Simulation summary

Crystal & Symmetry & Case & Functional & Remark & Calculated band gap [eV] \\
\hline
PtSbAs & P2$_{1}$/c, no. 14 & - & HISS & - & 0.00 \\
yttrium disulfide (YS$_{2}$) & P2$_{1}$/c, no. 14 & (001) facet, 3.9 Å slab & HSE06 & - & 3.59 \\
CrNbCN & R3m & (11-20) surface, 9.2 Å film & HSE12s & - & 0.00 \\
Po$_{6}$Bi$_{4}$As$_{2}$Se$_{3}$ & C2/m, no. 12 & - & r2SCAN+rVV10 & doubtful: the gap is so narrow that the bands may be crossed or inverted & 0.09 \\